Calculated properties

* IrLaBa₃O₆ (#167): HSE theoretical band gap 2.92 eV
* Fe₃Li₉O₂F₁₄ (#2): r2SCAN+U formation energy -2.83 eV/atom
* Y₂LaSi₄ (#71): r²SCAN nearest neighbours (Si–Si) 2.39 Å, nearest neighbours (Y–Si) 2.95 Å, nearest neighbours (La–Si) 3.17 Å
* ScHfCu4 (F-43m): r²SCAN electrons per atom (filled shells, Sc 3d) 1.9, band centre from the Fermi level (filled shells, Sc 3d) -2.16 eV, electrons per atom (filled shells, Hf 5d) 3.3, band centre from the Fermi level (filled shells, Hf 5d) -2.22 eV, electrons per atom (filled shells, Cu 3d) 9.7, band centre from the Fermi level (filled shells, Cu 3d) -3.34 eV
* CaKAsCl₆ (#149): r2SCAN+rVV10 volume 29.1 Å³/atom
* K3Pb2PaTe6 (C2/m): r2SCAN+rVV10 electrons per atom (filled shells, K 3p) 6.0, band centre from the valence band top (filled shells, K 3p) -13.62 eV, electrons per atom (filled shells, Pb 6s) 2.0, band centre from the valence band top (filled shells, Pb 6s) -6.94 eV, electrons per atom (filled shells, Pb 6p) 1.7, electrons per atom (filled shells, Pa 6d) 2.8
* BaC8 (Fddd): r²SCAN elastic constant (C44) 14.4 GPa, elastic constant (C55) 10.6 GPa, elastic constant (C66) 290 GPa
* GaIr₄Y₂Si₃ (#115): r²SCAN permittivity at 633 nm (ε1) -1.1, permittivity at 633 nm (ε2) 20